Simulation summary

saddle point of the gas-phase SiCl(CH3)3 + Si(NH2)3 → Si(CH3)3 + SiCl(NH2)3 reaction, doublet path; second reactant: a molecular model of a K centre, which is a threefold Si with an unpaired electron; surface modeled: silicon nitride
functional: ωB97X-D3(BJ)
breaking Si–Cl bond length: 2.53 Å
Mayer bond order for the Si-Cl bond being cleaved: 0.48
length of the forming Si–Cl bond: 2.51 Å
Mayer bond order of the forming Si-Cl bond: 0.44

the gas-phase dissociative ionization e⁻ + AlCl(OtBu) → Al(OtBu) + Cl⁺ + 2 e⁻
functional: PBE0-D3(BJ)//ωB97X-D3(BJ)
remark: not checked against measurements
thermodynamic threshold energy at 0 K: 16.06 eV

gas-phase dissociative ionization e⁻ + SiMeCl → SiCl⁺ + CH3 + 2 e⁻
functional: ωB97M-V//ωB97X-D3(BJ)
remark: not checked against measurements
thermodynamic threshold energy at 0 K: 10.32 eV

otherwise Cl-covered Ge(001)-2×1, reaction BH3(g) → BH2* + H* (dissociative adsorption) at the two atoms of one dimer (bare Ge and bare Ge), 2.56 nm² cell
functional: rev-vdW-DF2//r2SCAN+rVV10
remark: r2SCAN+rVV10 missed its lab check on barriers
Ea from the adsorbed state: 0.15 eV
transition-state energy relative to the separated reactants: -0.98 eV

amorphous indium zinc oxide with an atomic In:Zn ratio of 2:1, In atom (neighbours O at 2.14, 2.15, 2.15, 2.15, 2.19 and 2.23 Å; nearest metal Zn at 2.88 Å; 4.49 Å from the defect) at interstitial H (charge 0; as H on metal; nearest metals Zn at 1.7 Å, In at 2.1 Å, Zn at 3.0 Å, Zn at 3.3 Å and In at 3.4 Å)
functional: HSE06 on r2SCAN geometries
remark: a learned potential made the glass; the structure isn't a minimum in HSE06; this method's Ga and In couplings were 30 to 70% too small in two measured radicals; the isotropic part lacks core polarization; this form is never the stable one in HSE06
isotropic part of the ¹¹⁵In hyperfine tensor: -28.2 MHz
A_min(¹¹⁵In) (hyperfine principal value of smallest magnitude): -25.7 MHz
¹¹⁵In A-tensor principal value (middle by absolute value): -29.3 MHz
A_max(¹¹⁵In) (hyperfine principal value of largest magnitude): -29.6 MHz

4H-silicon carbide, substitutional W impurity at the Si site (WSi), 4H polytype, charge +1, spin 1/2, on the quasi-cubic site of Si, about Cs symmetry, nucleus: Si with 4 C at 1.87 to 1.90 Å, 3.14 Å from the atom with the most spin, mean of 2 alike
functional: DFT-HSE06
remark: the isotropic part lacks core polarization
²⁹Si Fermi contact term: -16.6 MHz
²⁹Si anisotropic hyperfine parameter b (with A∥ = a + 2b): -1.33 MHz

gaseous Si(OH)(OtBu)2⁻, singlet, anion of: bis(tert-butoxo)(hydroxo)silicon
functional: ωB97X-D3(BJ)
shortest distance from the central silicon atom to a ligand oxygen atom: 1.720 Å
center-to-ligand d_max(Si–O): 1.767 Å
smallest O–Si–O bond angle: 94 °
∠(O–Si–O)_max: 100 °

gas-phase reaction SiMe(OMe)3 + HF → SiMeF(OMe)2 + MeOH
functional: CCSD(T)//PBE0-D3(BJ)
remark: not checked against measurements; the barrier from the reactants' complex may be much higher
one-step activation enthalpy at 298 K relative to the separated reactants: 58.7 kJ mol⁻¹